We ran rev-vdW-DF2//r²SCAN+rVV10 on SiMe2(NMe2)2 adsorbed on hydroxylated α-Al2O3(0001), with 15.3 bridging OH per nm² (molecular adsorption, coverage 0.73 nm⁻²) (remark: not checked against measurements) and found that its adsorption energy, negative when adsorption is favourable is -0.74 eV.

When SiMe(OMe)3 adsorbed on α-cristobalite SiO2(101) with 4.9 single silanols per nm² (molecular adsorption, coverage 0.61 nm⁻²) is calculated with rev-vdW-DF2//r²SCAN+rVV10 (remark: the same calculation in r2SCAN+rVV10 missed its lab check), the adsorption energy, negative when adsorption is favourable is -0.99 eV.

When CH3CCN(CH3)CH3/NiAl(110) with mixed Al/Ni termination is calculated with rev-vdW-DF2 (remark: this method missed its lab check), the surface binding energy of the adsorbate, E_b (negative if bound) is -2.26 eV and the formation energy relative to CH4(g), NH3(g) and H2(g) is 4.93 eV.

When GaEt3 adsorbed on fluorinated monoclinic HfO2(001), with 7.6 bridging F per nm² (coverage 0.95 per nm², intact) is calculated with HSE06-D3//r²SCAN+rVV10 (remark: not checked against measurements; one of several forms of this termination; the surface is metastable, as it has a lower form), the adsorption energy, negative when adsorption is favourable is -1.49 eV.

When hexafluoroacetylacetone (enol) adsorbed on bare cubic TaN(100), distorted (coverage 0.65 per nm², intact) is calculated with r²SCAN+rVV10 (remark: this method missed its lab check; the thin slab distorts; the surface is metastable, as it has a lower form), the adsorption energy, negative when adsorption is favourable is -4.28 eV.

When SiMe3(OMe) adsorbed on Si(100)-(2×1), with one Cl on each dimer atom (coverage 0.85 per nm², intact) is calculated with CCSD(T)-corrected RPA+rSE//r²SCAN+rVV10 (remark: not checked against measurements), the adsorption energy, negative when adsorption is favourable is -0.36 eV.

When atomic N adsorbed on bare hexagonal La2O3(0001) (coverage of 0.83 × 10¹⁴ cm⁻²) is calculated with ωB97M-V//r²SCAN+rVV10 (remark: not checked against measurements; a bond of the surface opens), the adsorption energy, negative when adsorption is favourable is -1.85 eV and the E(adsorbate/surface) − E(surface) − ½E(N2) is 3.15 eV.

When HCHO/CoSi2(110) with mixed Co/Si termination is calculated with RPBE//rev-vdW-DF2 (remark: the same calculation in rev-vdW-DF2 missed its lab check), the surface binding energy of the adsorbate, E_b (negative if bound) is -1.33 eV and the formation energy relative to CH4(g), H2O(g) and H2(g) is 1.04 eV.

When the SiH2Cl2/Mo(110) adsorption system is calculated with RPBE//rev-vdW-DF2 (remark: the same calculation in rev-vdW-DF2 missed its lab check; some starts fell apart, so it may be short-lived), the surface binding energy of the adsorbate, E_b (negative if bound) is -1.65 eV and the formation energy relative to HCl(g), SiH4(g) and H2(g) is -3.08 eV.

We ran rev-vdW-DF2//r²SCAN+rVV10 on ZrCl4 adsorbed on fluorinated rutile TiO2(110) with 5.2 terminal and 5.2 bridging F per nm² (molecular adsorption, coverage 0.87 nm⁻²) (remark: not checked against measurements; depends on the slab's thickness; the surface is metastable, as it has a lower form) and found that its adsorption energy, negative when adsorption is favourable is -0.44 eV.

We ran r²SCAN+rVV10//rev-vdW-DF2 on SiCl3N(CH3)2 on the Si-terminated (10-12) surface of TaSi2 (remark: the same calculation in rev-vdW-DF2 missed its lab check) and found that its surface binding energy of the adsorbate, E_b (negative if bound) is -0.75 eV and its ΔE_form against gas-phase CH4, NH3, SiH4, HCl and H2 is -1.76 eV.

We ran r²SCAN+rVV10 on MgCp2 adsorbed on Ru(0001), with a quarter layer of O in hcp hollows (2×2) (coverage 0.99 per nm², intact) (remark: not checked against measurements; partly dissociated, with a bond stretched by over 18%) and found that its adsorption energy, negative when adsorption is favourable is -1.98 eV.